GeSi₃ [R3m, #160], neutral vacancy on the Si sublattice (next to 1 Ge and 3 Si), 28-atom simulation cell, Ge-rich chemical potentials
functional: PBEsol
formation energy: 3.5 eV

LiB₂C₄ [Amm2, #38], neutral vacancy on the C sublattice (site 1 of 3), 28 atoms per supercell, pure elements as reference
functional: PBEsol
formation energy: 2.2 eV

CuAlTe₂ [P3̄m1, #164], neutral Cu-on-Te antisite, 36 atoms per supercell, pure elements as reference
functional: PET-OMat-S (machine-learned potential)
formation energy: 0.5 eV

NbSi3C4 [P3m1], neutral Si vacancy (site 3 of 3), 32-atom cell, from the pure elements
functional: LDA
remark: doubtful: it includes the strain energy of another functional's geometry
formation energy: 6.4 eV

Cd5HgS6 [P3m1], neutral S vacancy (site 2 of 6), 36-atom cell, from the pure elements
functional: PBEsol
formation energy: 2.8 eV

CuAl₇ [P2/m, #10], neutral vacancy on the Cu sublattice, 32-atom simulation cell, Al-rich chemical potentials
functional: r2SCAN
remark: doubtful: it includes the strain energy of another functional's geometry
formation energy: 0.7 eV

Sn₄S₇Se [R3m, #160], neutral vacancy on the S sublattice (site 3 of 3), 24 atoms per supercell, pure elements as reference
functional: rSCAN
remark: doubtful: it includes the strain energy of another functional's geometry
formation energy: 1.8 eV

GeSi₃C₃Sn [Cm, #8], neutral vacancy on the Ge sublattice, 32 atoms per supercell, pure elements as reference
functional: revTPSS
remark: doubtful: it includes the strain energy of another functional's geometry
formation energy: 1.4 eV

Sn2ZnO3, neutral Sn-on-Zn antisite in a sheet, 36-atom cell, from the pure elements
functional: SevenNet-l3i5 (machine-learned potential)
remark: doubtful: it relaxed to a cell whose proportions differ from the given one's by over 8%
formation energy: -0.1 eV

V₁₃Ni₃ [P4/mmm, #123], neutral vacancy on the Ni sublattice (site 1 of 3), 32-atom simulation cell, Ni-rich chemical potentials
functional: PBEsol
formation energy: 2.6 eV

BiSb₃S₃Te₃, neutral Bi-on-Te antisite (site 2 of 3) in a sheet, 20 atoms per supercell, pure elements as reference
functional: PET-OMat-S+D3(BJ) (machine-learned potential)
formation energy: 0.7 eV

ZrTi₇N₄ [Amm2, #38], neutral vacancy on the N sublattice (site 1 of 3), 24 atoms per supercell, pure elements as reference
functional: r2SCAN
formation energy: 4.6 eV

SrAl₂Si₂ [P3̄m1, #164], neutral N interstitial, 45 atoms per supercell, pure elements as reference
functional: PBE+D4
remark: doubtful: it includes the strain energy of another functional's geometry
formation energy: -0.4 eV

Ru₂Co₃Si₅ [P4/mmm, #123], neutral Co-on-Si antisite (site 3 of 3), 40 atoms per supercell, pure elements as reference
functional: SevenNet-l3i5 (machine-learned potential)
formation energy: 0.2 eV

NaFeAs [P4/nmm, #129], neutral H interstitial, 24 atoms per supercell, pure elements as reference
functional: r²SCAN+rVV10
formation energy: 0.4 eV

Sc3GaAlN5 [Cm], neutral Sc vacancy (site 3 of 3), 30-atom cell, from the pure elements
functional: LAK
remark: doubtful: it includes the strain energy of another functional's geometry
formation energy: 9.1 eV

Ba₃TaTi₂O₉ [P4/mmm, #123], neutral vacancy on the O sublattice (site 4 of 4), 30 atoms per supercell, pure elements as reference
functional: PBEsol
remark: doubtful: it includes the strain energy of another functional's geometry
formation energy: 6.0 eV

MoAl5 [P6322], neutral H interstitial, 36-atom cell, Al-rich
functional: r2SCAN
formation energy: 0.7 eV

W₂Mo₂Se₃Te₅ [P3m1, #156], neutral vacancy on the Se sublattice (site 2 of 3), 36 atoms per supercell, pure elements as reference
functional: PBE
remark: doubtful: it includes the strain energy of another functional's geometry
formation energy: 3.5 eV

TiTaNbC₃ [P3m1, #156], neutral vacancy on the Ti sublattice, 24 atoms per supercell, pure elements as reference
functional: MS2
remark: doubtful: it includes the strain energy of another functional's geometry
formation energy: 6.6 eV

V₆GaGe [Pm3̄, #200], neutral vacancy on the Ge sublattice, 32 atoms per supercell, pure elements as reference
functional: MACE-MPA-0 (machine-learned potential)
formation energy: 4.1 eV

W₄SeTe₇ [Cm, #8], neutral vacancy on the W sublattice (site 2 of 4), 24 atoms per supercell, pure elements as reference
functional: rVV10
formation energy: 1.9 eV

Mg₃Zn₃S₅Se [P3m1, #156], neutral vacancy on the Zn sublattice (site 2 of 3), 48 atoms per supercell, pure elements as reference
functional: PBEsol
formation energy: 4.3 eV

NiFe [R3̄m, #166], neutral vacancy on the Ni sublattice, 32-atom simulation cell, Fe-rich chemical potentials
functional: PET-OMat-S (machine-learned potential)
formation energy: 1.9 eV

TiNiSi2 [P4/mmm], neutral Ti vacancy, 32-atom cell, from the pure elements
functional: LDA
formation energy: 1.8 eV

HgZn₂SeTe₂ [P3m1, #156], neutral vacancy on the Te sublattice (next to 3 Hg and 1 Zn), 24 atoms per supercell, pure elements as reference
functional: PBEsol
formation energy: 1.2 eV

HfO₂ [P3̄m1, #164], neutral native Hf interstitial, 27-atom simulation cell, O-rich chemical potentials
functional: MACE-MPA-0+D3(BJ) (machine-learned potential)
formation energy: 9.9 eV

PbSnSSe [R3m, #160], neutral Sn-on-S antisite, 28 atoms per supercell, pure elements as reference
functional: PBEsol
formation energy: 2.2 eV

Hg₂Zn₂S₃Se [P3m1, #156], neutral vacancy on the S sublattice (next to 1 Hg and 3 Zn), 32 atoms per supercell, pure elements as reference
functional: LDA
remark: doubtful: it includes the strain energy of another functional's geometry
formation energy: 2.9 eV

ScIn₂AlO₆ [R3, #146], neutral Li interstitial, 40 atoms per supercell, pure elements as reference
functional: revPBE
remark: doubtful: it includes the strain energy of another functional's geometry
formation energy: 0.6 eV

RhIrO₄ [Cmmm, #65], neutral vacancy on the O sublattice (next to 2 Ir and 1 Rh), 24 atoms per supercell, pure elements as reference
functional: PBE
remark: doubtful: it includes the strain energy of another functional's geometry
formation energy: 3.0 eV

GaAlP₂ [P3m1, #156], neutral Al-on-P antisite (site 4 of 6), 36 atoms per supercell, pure elements as reference
functional: PBEsol
formation energy: 4.0 eV